Computed values

Compound & Symmetry & Case & Functional & Result \\
\hline
monoclinic CdCu2SiO4 & C2/m, #12 & - & r2SCAN & lowest optical phonon at the zone centre (negative if imaginary) 92.86 cm⁻¹; mean electronic relative permittivity 5.271; long-wavelength refractive index (mean over directions) 2.296 \\
trigonal MgBe3S3Se & P3m1, #156 & - & HSE06 & lowest optical phonon at the zone centre (negative if imaginary) 77.32 cm⁻¹ \\
monoclinic W2ZrS5Se & Cm, #8 & (001) biaxial strain, ε∥ = +2.25%, ε⊥ = 0 & r2SCAN+rVV10 & lowest optical phonon at the zone centre (negative if imaginary) 58.17 cm⁻¹ \\
rhombohedral MoWTi6C4 & R3m, #160 & - & PBEsol & lowest optical phonon at the zone centre (negative if imaginary) 156.5 cm⁻¹; resistivity from phonons at 300 K (in the basal plane) 41.03 μΩ cm; resistivity from phonons at 300 K (along c) 56.87 μΩ cm; electron-phonon coupling constant λ 0.519; electrons' mean free path at 300 K 3.086 nm \\